First-principles data

According to HSE06, a neutral native magnesium interstitial in rhombohedral Mg2RhBiO6 (R3) (40 atoms per supercell, pure elements as reference) (remark: doubtful: it includes the strain energy of another functional's geometry) has a defect formation enthalpy ΔHf of -2.3 eV.
According to PBEsol, the (100) surface plane of tetragonal MnFe3 (I4/mmm) (6.9 Å slab) (remark: doubtful) has a surface energy per unit area of 3.6 J/m².
At the PBEsol+DMFT level, the (010) surface of Co2PtNi4 (Imm2) (3.5 Å film) shows a largest screened d-shell local moment in the paramagnetic phase of 1.806 μ_B and a largest instantaneous d-shell moment m_inst of 1.932 μ_B.
According to LDA, Zn substituting for Co in Co4PdSe8 (I-4m2) (1 in 8) (remark: doubtful: it includes the strain energy of another functional's geometry) has a ΔE_sub of 0.4 eV.
According to HISS, a gold-on-copper substitution in monoclinic Mg5CuO6 (C2/m) (1 out of 4) (remark: doubtful: a missing or small moment may come from starting with too little spin, or none) has a total spin magnetic moment of the cell of 2 μ_B.
According to HSE06, a neutral indium-on-palladium antisite (site 2 of 5) in tetragonal Pd14InSb (P4/mmm) (32 atoms per supercell, pure elements as reference) (remark: doubtful: it includes the strain energy of another functional's geometry) has a defect formation enthalpy ΔHf of -2.3 eV.
According to r²SCAN, rhombohedral RbNa2Au3BiSb (R3m) has a mean atomic volume of 28 Å³/atom.
According to rVV10, a sheet of monoclinic Sb2SeTe2 (P2_1/m) (2 ML) has an energy of cleavage of 0.4 J/m².
At the MS1 level, the (001) surface plane of orthorhombic WMo2Ge6 (Fmmm) (14.0 Å slab) shows an electronic density of states near the Fermi level (within about 0.2 eV) of 0.582 states/eV per atom.
According to HSE06, a (001) film of LaPdGe2 (thickness ≈ 9 Å, Y substituted for the outermost La) has an electronic density of states near the Fermi level (within about 0.2 eV) of 0.363 states/eV per atom.
According to SevenNet-0 (machine-learned potential), tetragonal LaYBi (I4/mmm) has an E_f of -0.7 eV per atom.
At the mBEEF level, a bismuth-on-scandium substitution in monoclinic ScHfZr2N (P2/m) (1 out of 6) shows an electronic density of states near the Fermi level (within about 0.4 eV) of 0.857 states/eV per atom.